{"formula": "PbO2 (lead dioxide)", "sg": "Pnma", "case": "iridium replacing lead, 1 in every 8 substituted", "xc": "DFT-HSE06", "density of states within about 0.4 eV of the Fermi level [states/eV per atom]": 0.060}
{"formula": "Ag-Al compound AgAl6", "sg": "I4/mmm", "case": "neutral aluminum vacancy defect (site 3 of 3), 35 atoms per supercell", "xc": "DFT (LDA)", "density of states within about 0.4 eV of the Fermi level [states/eV per atom]": 0.332}
{"formula": "ordered Hf0.625Zr0.375C", "sg": "P3m1", "case": "tungsten replacing zirconium (site 2 of 3), 1 in every 9 substituted", "xc": "DFT-HSE06", "density of states within about 0.4 eV of the Fermi level [states/eV per atom]": 0.230}
{"formula": "Sr2Au", "sg": "I4/mcm", "xc": "r2SCAN+D4", "density of states within about 0.4 eV of the Fermi level [states/eV per atom]": 0.746}
{"formula": "strontium gold tin germanide (Sr2Au3Sn4Ge)", "sg": "C222", "case": "platinum replacing gold (5-fold site), 1 in every 9 substituted", "xc": "r2SCAN+SOC", "density of states within about 0.4 eV of the Fermi level [states/eV per atom]": 0.326}
{"formula": "Mg2LaSi2", "sg": "I4/mmm", "case": "As substituting for Si, 6.25% As", "xc": "HSE03", "density of states within about 0.4 eV of the Fermi level [states/eV per atom]": 0.358}
{"formula": "strontium tungsten oxide (SrW4O12)", "sg": "Im-3m", "case": "neutral carbon interstitial, 34 atoms per supercell", "xc": "DFT-HSE06", "remark": "doubtful: the cell's symmetry or starting geometry may have kept it from a lower structure", "density of states within about 0.4 eV of the Fermi level [states/eV per atom]": 0.189}
{"formula": "Y2CuAl7", "sg": "P4mm", "case": "neutral Al vacancy (site 1 of 5), 30-atom cell", "xc": "DFT-r2SCAN", "density of states within about 0.4 eV of the Fermi level [states/eV per atom]": 0.305}
{"formula": "W5Si3 (pentatungsten trisilicide)", "sg": "C2/c", "case": "silver replacing tungsten (15-fold site), 1 in every 20 substituted", "xc": "AM05", "density of states within about 0.4 eV of the Fermi level [states/eV per atom]": 0.559}
{"formula": "tungsten nickel nitride (W3Ni2N)", "sg": "P4132", "xc": "DFT (LDA)", "density of states within about 0.4 eV of the Fermi level [states/eV per atom]": 0.576}
{"formula": "L12 PtNi3", "xc": "r2SCAN+rVV10", "density of states within about 0.4 eV of the Fermi level [states/eV per atom]": 1.129, "spin polarisation near the Fermi level [%]": -72.80, "largest spin moment on one atom [μB]": 0.904}
{"formula": "Ca5SbP2", "sg": "Fmmm", "xc": "MVS", "density of states within about 0.4 eV of the Fermi level [states/eV per atom]": 0.272}
{"formula": "Ru-Rh-Pt compound RuRhPt6", "sg": "P4/mmm", "xc": "DFT-PBEsol", "density of states within about 0.4 eV of the Fermi level [states/eV per atom]": 1.464}
{"formula": "magnesium titanium sulfide (MgTi4S8)", "sg": "R-3m", "case": "selenium replacing sulfur (4-fold site), 12.5% Se doping", "xc": "LDA (VWN)", "density of states within about 0.4 eV of the Fermi level [states/eV per atom]": 0.508}
{"formula": "Ca-Pd-In compound Ca2PdIn", "sg": "P4/mmm", "xc": "HSEsol", "density of states within about 0.4 eV of the Fermi level [states/eV per atom]": 0.420}
{"formula": "ordered Ba0.5Sr0.5IrO3", "sg": "P3m1", "xc": "DFT-PBEsol", "density of states within about 0.4 eV of the Fermi level [states/eV per atom]": 0.447}